Simulation summary

HfRhIn5 (space group P4/mmm) / PBEsol / electronic DOS in a window of about ±0.2 eV centered on the Fermi energy: 0.415 states/eV per atom / Hill-averaged shear modulus G_H: 35.52 GPa / Hill-averaged Young's modulus: 94.75 GPa / stiffness matrix element C11: 150.5 GPa / stiffness matrix element C12: 51.95 GPa / stiffness matrix element C13: 75.88 GPa
Ti2ZrRuN4 (titanium zirconium ruthenium nitride) (space group P-6m2) / HSE12 / electronic DOS in a window of about ±0.2 eV centered on the Fermi energy: 0.457 states/eV per atom
ZrTiSi3 (zirconium titanium silicide) (space group Cmmm) / PBEsol / electronic DOS in a window of about ±0.2 eV centered on the Fermi energy: 0.478 states/eV per atom / Hill-averaged shear modulus G_H: 68.65 GPa / Hill-averaged Young's modulus: 173.3 GPa / VRH Poisson's ratio: 0.262 / polycrystalline longitudinal sound velocity: 6.934 km/s / transverse sound velocity v_t of the polycrystalline aggregate: 3.937 km/s
Ge3Si3C4 (space group Imm2), +2.25% shear strain between [010] and [100] / GFN1-xTB (tight binding) / electronic DOS in a window of about ±0.2 eV centered on the Fermi energy: 0.129 states/eV per atom / E_strain: 1.292 meV/atom / shear stress component: 1.335 GPa
In2Cu2BiSb (indium copper bismuth antimonide) (space group P-4m2), at p = 2 GPa / MS-B86bl (remark: doubtful: the k-mesh, or the interpolation on it, may be too coarse) / electronic DOS in a window of about ±0.2 eV centered on the Fermi energy: 0.492 states/eV per atom
MgTiCdGa (space group Pmmm) / LAK / electronic DOS in a window of about ±0.2 eV centered on the Fermi energy: 0.434 states/eV per atom / average electron speed at the Fermi level: 4.622 10⁵ m/s
intermetallic La2FeIr4Sn3 (space group P-4m2), fixed La2FeIr4Ge3 cell / optB86b-vdW / electronic DOS in a window of about ±0.2 eV centered on the Fermi energy: 0.582 states/eV per atom / spin polarization near the Fermi level: -11.13 % / largest local spin magnetic moment μ_spin: 2.328 μB
V2CoNiSi2 (vanadium cobalt nickel silicide) (space group P-4m2), -1% (001) biaxial strain / optB88-vdW / electronic DOS in a window of about ±0.2 eV centered on the Fermi energy: 1.068 states/eV per atom / largest local spin magnetic moment μ_spin: 0.268 μB
Rh4Ir2In2BC (space group I4/mmm), fixed Rh4Ni2In2BC cell / vdW-DF-C09 / electronic DOS in a window of about ±0.2 eV centered on the Fermi energy: 0.477 states/eV per atom
MgCu2WN4 (magnesium copper tungsten nitride) (space group I-42m), -3% [100] uniaxial strain / r2SCAN / electronic DOS in a window of about ±0.2 eV centered on the Fermi energy: 0.610 states/eV per atom / E_strain: 2.615 meV/atom / applied uniaxial stress (σ > 0 for tension): -2.268 GPa
VMn2Si (space group P4/mmm) / PBEsol+SOC / electronic DOS in a window of about ±0.2 eV centered on the Fermi energy: 0.830 states/eV per atom / largest local spin magnetic moment μ_spin: 0.522 μB / magnitude of the largest atomic orbital magnetic moment: 0.010 μB
PtNb2Te6 (platinum niobium telluride) (space group C2/m), at p = 2 GPa / rev-vdW-DF2 / electronic DOS in a window of about ±0.2 eV centered on the Fermi energy: 0.261 states/eV per atom
WRu8 (space group I4/mmm) / MVS / electronic DOS in a window of about ±0.2 eV centered on the Fermi energy: 1.055 states/eV per atom
ordered Zr0.5Ti0.5Se2 (space group P2/m) / rVV10 / electronic DOS in a window of about ±0.2 eV centered on the Fermi energy: 0.211 states/eV per atom
HfSTe (space group P-6m2), fixed ReSTe cell / rev-vdW-DF2 / electronic DOS in a window of about ±0.2 eV centered on the Fermi energy: 0.744 states/eV per atom
HfMo2C2 (hafnium molybdenum carbide) (space group R-3m) / PBEsol / electronic DOS in a window of about ±0.2 eV centered on the Fermi energy: 0.538 states/eV per atom
Ca2CoOsO6 (calcium cobalt osmium oxide) (space group I4/m) / r2SCAN / electronic DOS in a window of about ±0.2 eV centered on the Fermi energy: 0.408 states/eV per atom / spin polarization near the Fermi level: -20.59 % / largest local spin magnetic moment μ_spin: 2.642 μB
Nb4GaC2P (space group P-6m2), at p = 3 GPa / LDA+SOC / electronic DOS in a window of about ±0.2 eV centered on the Fermi energy: 0.371 states/eV per atom
intermetallic SrPt2Zn3 (space group P6/mmm) / PBEsol / electronic DOS in a window of about ±0.2 eV centered on the Fermi energy: 0.397 states/eV per atom
intermetallic La2Ru3CoIn4 (space group P-4m2) / PBEsol / electronic DOS in a window of about ±0.2 eV centered on the Fermi energy: 0.745 states/eV per atom
RuSe2 (ruthenium selenide) (space group P63/mmc) / r²SCAN+D3(BJ) / electronic DOS in a window of about ±0.2 eV centered on the Fermi energy: 0.846 states/eV per atom / Hill-averaged shear modulus G_H: 20.92 GPa / Hill-averaged Young's modulus: 55.50 GPa / energy difference ΔE vs. the pyrite-type (Pa-3) polymorph: 381.6 meV/atom / VRH Poisson's ratio: 0.326
intermetallic TiNi6Pb (space group P4/mmm) / r²SCAN+rVV10 / electronic DOS in a window of about ±0.2 eV centered on the Fermi energy: 0.445 states/eV per atom
InNi2Al (space group P4/mmm) / HSE06 / electronic DOS in a window of about ±0.2 eV centered on the Fermi energy: 0.313 states/eV per atom / average electron speed at the Fermi level: 8.665 10⁵ m/s
Ti2MnFeIr2Al2 (space group P-4m2), fixed Hf2MnFeIr2Al2 cell / r²SCAN+rVV10 / electronic DOS in a window of about ±0.2 eV centered on the Fermi energy: 0.505 states/eV per atom / spin polarization near the Fermi level: 15.40 % / largest local spin magnetic moment μ_spin: 3.952 μB